{"formula": "HfTiO4", "sg": "P21", "xc": "GGA-PBEsol", "mean distance from Hf to its 7 nearest neighbours [Å]": 2.112}
{"formula": "Ti₂ZrHfO₈", "sg": "P1", "xc": "GGA-PBE", "mean distance from Hf to its 7 nearest neighbours [Å]": 2.156}
{"formula": "baddeleyite-type hafnium dioxide", "xc": "GGA-PBEsol", "mean distance from Hf to its 7 nearest neighbours [Å]": 2.131}